Compound & Space group & Case & Method & Result \\
\hline
Y-Cu-Al compound Y$_{2}$CuAl & No. 225 & - & DFT (PBEsol) & lowest optical phonon at the zone centre (negative if imaginary) 59.86 cm⁻¹ \\
Sn$_{4}$S$_{7}$O & No. 1 & - & hybrid DFT (HSE06) & theoretical band gap 2.64 eV \\
orthorhombic perovskite NbKO$_{3}$ & - & +2.25% [001]/[100] shear strain & hybrid DFT (HSE06) & theoretical smallest direct gap 4.484 eV \\
sodium lithium tin bromide (NaLiSn$_{2}$Br$_{6}$) & No. 146 & - & r2SCAN+D3(BJ)-ATM & volume 31.1 Å³/atom \\
Mg$_{2}$GeZnO$_{4}$ & No. 25 & fixed Mg$_{2}$SnZnO$_{4}$ cell & PBEsol+D3 & theoretical smallest direct gap 2.268 eV \\
cesium tin antimonide (CsSnSb) & No. 156 & - & hybrid DFT (HSE06) & lattice constant a 4.514 Å; lattice constant c 7.068 Å; density 4.971 g/cm³; mean distance to the nearest neighbour 3.226 Å; mean distance from Sn to its 3 nearest neighbours 2.937 Å \\
Al$_{3}$GaAs$_{3}$Sb & No. 8 & - & hybrid DFT (HSE06) & theoretical band gap 1.54 eV \\
V-Pd compound V$_{3}$Pd$_{2}$ & No. 139 & - & DFT (r2SCAN) & resistivity times mean free path, ρλ (along c) 20.38 10⁻¹⁶ Ω m² \\